Computed values

We ran DFT-PBEsol on cubic Hf<sub>2</sub>Sc<sub>6</sub>N (Fm-3m) and found that its bulk elastic modulus is 70 GPa.
When hexagonal CuY<sub>3</sub>GeS<sub>7</sub> (P6<sub>3</sub>) is calculated with DFT-r2SCAN, the bulk elastic modulus is 66 GPa.